First-principles data

Formula	Symmetry	Method	Range-separation parameter μ [Å⁻¹]
LuAlB2O6	C2/c	a fit to the RPA's screening (on r2SCAN's bands)	1.55
Cs2NaBiBr6	Fm-3m	a fit to the RPA's screening (on r2SCAN's bands)	1.14
Rb3As7	P-1	a fit to the RPA's screening (on r2SCAN's bands)	1.10
KHCO3	P-1	a fit to the RPA's screening (on r2SCAN's bands)	1.44
LiClO4·H2O	P1	a fit to the RPA's screening (on r2SCAN's bands)	1.39
PbCa2Cl6	Immm	a fit to the RPA's screening (on r2SCAN's bands)	1.27
vacancy-ordered double perovskite SnCs2Br6	-	a fit to the RPA's screening (on r2SCAN's bands)	1.20
LiAlSe2	I-42d	a fit to the RPA's screening (on r2SCAN's bands)	1.17